wurtzite-type ZnO with lithium substituted on 16.7% and indium on 16.7% of the cation sites, zero stress, one Zn₃₂Li₈In₈O₄₈ special quasirandom structure (SQS), single-domain; DFT-PBEsol (remark: the same calculation in r2SCAN+rVV10 missed its lab check; the gap is narrow, which makes responses unsure); piezoelectric coefficient d33: 35.3 pm/V; piezoelectric coefficient d31: -14.9 pm/V; piezoelectric coefficient d15: -16.0 pm/V; d33,f (clamped film, along c): 15.50 pm/V
wurtzite GaN with 25% Gd on the cation sublattice, zero stress, one Ga₃₆Gd₁₂N₄₈ special quasirandom structure (SQS), single-domain; DFT (LDA) (remark: the same calculation in r2SCAN+rVV10 missed its lab check); piezoelectric coefficient d33: 10.6 pm/V; piezoelectric coefficient d31: -5.0 pm/V; piezoelectric coefficient d15: -5.5 pm/V; d33,f (clamped film, along c): 6.01 pm/V
wurtzite-type AlN with calcium substituted on 12.5% and hafnium on 12.5% of the cation sites, zero stress, one Al₃₆Ca₆Hf₆N₄₈ special quasirandom structure (SQS), single-domain; DFT-r2SCAN (remark: the same calculation in r2SCAN+rVV10 missed its lab check); piezoelectric coefficient d33: 11.9 pm/V; piezoelectric coefficient d31: -4.6 pm/V; piezoelectric coefficient d15: -2.9 pm/V; d33,f (clamped film, along c): 7.60 pm/V
polar orthorhombic Hf₀.₅Zr₀.₅O₂ doped with 6.25% La (cation-site basis) with both compensating (1.56%) and uncompensated (1.56%) vacancies on the O sites, zero external stress, one Hf₁₅Zr₁₅La₂O₆₂ SQS supercell, one domain, index 1 for the long axis and 3 for the polar axis, pointing along P relative to fluorite; DFT-HSE06 (remark: not checked against measurements); piezoelectric coefficient d33: -2.1 pm/V; piezoelectric coefficient d31: -4.2 pm/V; piezoelectric coefficient d32: -2.5 pm/V; piezoelectric coefficient d15: -5.1 pm/V; piezoelectric coefficient d24: 5.6 pm/V; d33,f (clamped film, along c): -4.01 pm/V